DFT results

With transition-state theory on HSE06-D3(BJ)//r2SCAN+rVV10, we obtain for the reaction [C5HF6O2]* + MoCl5 → Cl* + [C5HF6O2]MoCl4 at a full inhibitor layer of hexafluoroacetylacetone (enol) (bound by Hhfac + OH* → C5HO2F6* + H2O; 2.7 per nm²), less one molecule per cell, on amorphous Al2O3 with 7.2 OH/nm² (10 Pa gas pressure, 1.11 nm² cell) (remark: not checked against measurements; from a constrained structure, not a true saddle; one patch of a glass that a learned potential made; the separated products may be too high; the slab has a lower form; the true top may be higher; with estimated vibrations) a log10(r_net / s⁻¹) per site at 250 °C, competing reactions neglected of -7.4, a log10(r_net / s⁻¹) per site at 400 °C, competing reactions neglected of -6.0 and a log10(r_net / s⁻¹) per site at 550 °C, competing reactions neglected of -5.1.
With transition-state theory on ωB97M-V//r2SCAN+rVV10, we obtain for the reaction Hhfac → hfac* + H* (by O-H scission; Hhfac = hexafluoroacetylacetone (enol)) on amorphous HfO2 with 6.7 OH per nm² (1.19 nm² cell, gas at 10 Pa) (remark: r2SCAN+rVV10 missed its lab check on sticking probabilities; no saddle was found; one patch of a glass that a learned potential made; the product can fall back, so it assumes a further step that takes 1 s) a log10(r_net / s⁻¹) per site at 150 °C, competing reactions neglected of 4.2, a log10(r_net / s⁻¹) per site at 250 °C, competing reactions neglected of 2.2, a log10(r_net / s⁻¹) per site at 350 °C, competing reactions neglected of -0.5 and a log10(r_net / s⁻¹) per site at 450 °C, competing reactions neglected of -2.4.
With transition-state theory on optB88-vdW//r2SCAN+rVV10, we obtain for the reaction [C4H10O3Si]H* + RuO4 → [C4H10O3Si]ORuO2(OH)* at a full inhibitor layer of butyltrihydroxysilane (bound by Si(nBu)(OH)3 + NH2* → SiC4H11O3* + NH3; 3.4 per nm²), less one molecule per cell, on a-Si3N4 with an areal density of 4.3 per nm² for NH2 and 4.3 per nm² for NH (10 Pa gas pressure, 1.16 nm² cell) (remark: not checked against measurements; its edge-sharing tetrahedra may be unusually reactive; one patch of a glass that a learned potential made; the reference layer relaxed to a lower form; the slab has a lower form; with estimated vibrations) a log10(r_net / s⁻¹) per site at 150 °C, competing reactions neglected of -3.2, a log10(r_net / s⁻¹) per site at 250 °C, competing reactions neglected of -2.8 and a log10(r_net / s⁻¹) per site at 350 °C, competing reactions neglected of -4.1.
Calculations on the reaction [C4H9S]* + Hf(OtBu)4 → OtBu* + [C4H9S]Hf(OtBu)3* (Hf(OtBu)4 = tetrakis(tert-butoxo)hafnium) at a full inhibitor layer of butanethiol (bound by BuSH → C4H9S* + ½ H2; 6.1 per nm²) on clean Cu(111) (10 Pa gas pressure, 1.48 nm² cell) with transition-state theory on rev-vdW-DF2//r2SCAN+rVV10 (remark: not checked against measurements; a higher saddle may lie on the way; a product has no bond to the surface, and might desorb; a surface atom is drawn up, over an unknown barrier; an inhibitor lifts off the surface, over an unknown barrier; an unconfirmed saddle; the product can fall back, so it assumes a further step that takes 1 s; with estimated vibrations) yield a log10(r_net / s⁻¹) per site at 150 °C, competing reactions neglected of -40.0, a log10(r_net / s⁻¹) per site at 250 °C, competing reactions neglected of -35.4 and a log10(r_net / s⁻¹) per site at 350 °C, competing reactions neglected of -32.3.
Calculations on the reaction O-H* + Ru(tmm)(CO)3 → O-Ru(CO)3(tmm·H)* (Ru(tmm)(CO)3 = tricarbonyl(trimethylenemethane)ruthenium) on dehydrated amorphous SiO2 with 1.4 free OH groups per nm² and strained, exposed Si atoms (10 Pa gas pressure, 1.45 nm² cell) with transition-state theory on ωB97M-V//r2SCAN+rVV10 (remark: r2SCAN+rVV10 missed its lab check on sticking probabilities; a lower path may exist; one patch of a glass that a learned potential made; the product can fall back, so it assumes a further step that takes 1 s; the saddle covers only part of the step; the saddle may be that of another motion; the slab has a lower form) yield a log10(r_net / s⁻¹) per site at 150 °C, competing reactions neglected of -6.1, a log10(r_net / s⁻¹) per site at 250 °C, competing reactions neglected of -5.9, a log10(r_net / s⁻¹) per site at 350 °C, competing reactions neglected of -7.1 and a log10(r_net / s⁻¹) per site at 450 °C, competing reactions neglected of -8.0.
With transition-state theory on rev-vdW-DF2//r2SCAN+rVV10, we obtain for the reaction AlMe3 → AlMe2* + Me* (AlMe3 = trimethylaluminium) at a full inhibitor layer of acetic acid (bound by AcOH → C2H3O2* + ½ H2; 7.6 per nm²) on clean Ru(0001) (10 Pa gas pressure, 1.57 nm² cell) (remark: not checked against measurements; from a constrained structure, not a true saddle; the final products' energy is unknown; the inhibitors move aside, over an unknown barrier; with estimated vibrations) a log10(r_net / s⁻¹) per site at 150 °C, competing reactions neglected of -34.7, a log10(r_net / s⁻¹) per site at 250 °C, competing reactions neglected of -28.3 and a log10(r_net / s⁻¹) per site at 350 °C, competing reactions neglected of -23.9.
With transition-state theory on r2SCAN+rVV10, we obtain for the reaction RuCp2 → C10H9Ru* + H* (by C-H scission, on the surface's metal atoms; RuCp2 = bis(cyclopentadienyl)ruthenium) at a full inhibitor layer of aniline (bound by aniline → C6H6N* + ½ H2; 4.5 per nm²), less one molecule per cell, on TiN(100) (clean surface) (10 Pa gas pressure, 1.78 nm² cell) (remark: not checked against measurements; an unconfirmed saddle; assumes that the H is carried off; other bonds change too; with estimated vibrations) a log10(r_net / s⁻¹) per site at 150 °C, competing reactions neglected of -0.4, a log10(r_net / s⁻¹) per site at 250 °C, competing reactions neglected of 1.7 and a log10(r_net / s⁻¹) per site at 350 °C, competing reactions neglected of 1.7.
Calculations on the reaction [C4H10O3P]H* + MoCl5 → [C4H10O3P]MoCl4* + HCl at a full inhibitor layer of butylphosphonic acid (bound by BuPO3H2 → PC4H10O3* + ½ H2; 5.4 per nm²) on clean W(110) (10 Pa gas pressure, 1.48 nm² cell) with transition-state theory on optB88-vdW//r2SCAN+rVV10 (remark: not checked against measurements; each molecule is taken to wait as the bound ion; from a constrained structure, not a true saddle; the adsorbed precursor is ionized, so this holds only at about one per cell; with estimated vibrations) yield a log10(r_net / s⁻¹) per site at 250 °C, competing reactions neglected of -14.2, a log10(r_net / s⁻¹) per site at 400 °C, competing reactions neglected of -8.6 and a log10(r_net / s⁻¹) per site at 550 °C, competing reactions neglected of -6.5.
Calculations on the reaction OH* + Hacac → acac* + H2O (Hacac = acetylacetone (enol)) on Mo native oxide, modeled as a-MoO3 with 4.1 OH/nm² (10 Pa gas pressure, 1.46 nm² cell) with transition-state theory on HSE06-D3(BJ)//r2SCAN+rVV10 (remark: r2SCAN+rVV10 missed its lab check on sticking probabilities; a structure isn't fully relaxed; an upper limit; one patch of a glass that a learned potential made) yield a log10(r_net / s⁻¹) per site at 150 °C, competing reactions neglected of 4.0, a log10(r_net / s⁻¹) per site at 250 °C, competing reactions neglected of 3.2, a log10(r_net / s⁻¹) per site at 350 °C, competing reactions neglected of 2.5 and a log10(r_net / s⁻¹) per site at 450 °C, competing reactions neglected of 2.0.
Calculations on the reaction [C4H7O]* + Mo(cht)(CO)3 → [C4H7O]Mo(cht)(CO)2* + CO (Mo(cht)(CO)3 = tricarbonyl(cycloheptatriene)molybdenum) at a full inhibitor layer of butanal (bound by butanal → C4H7O* + ½ H2; 5.9 per nm²) on clean Mo(110) (10 Pa gas pressure, 1.54 nm² cell) with transition-state theory on r2SCAN+rVV10 (remark: not checked against measurements; from a constrained structure, not a true saddle; the final products' energy is unknown; with estimated vibrations) yield a log10(r_net / s⁻¹) per site at 150 °C, competing reactions neglected of -45.0, a log10(r_net / s⁻¹) per site at 250 °C, competing reactions neglected of -37.2 and a log10(r_net / s⁻¹) per site at 350 °C, competing reactions neglected of -31.9.
Calculations on the reaction MoCl5 → MoCl4* + Cl* (with one of the surface's O pulled off it and onto the Mo) on amorphous TiO2 with 4.1 OH per nm² (1.46 nm² cell, gas at 10 Pa) with transition-state theory on optB88-vdW//r2SCAN+rVV10 (remark: r2SCAN+rVV10 missed its lab check on sticking probabilities; a higher saddle may lie on the way; includes a surface proton's move; one patch of a glass that a learned potential made; other bonds change too; the product can fall back, so it assumes a further step that takes 1 s) yield a log10(r_net / s⁻¹) per site at 150 °C, competing reactions neglected of 4.2, a log10(r_net / s⁻¹) per site at 250 °C, competing reactions neglected of 3.8, a log10(r_net / s⁻¹) per site at 350 °C, competing reactions neglected of 1.1 and a log10(r_net / s⁻¹) per site at 450 °C, competing reactions neglected of -1.0.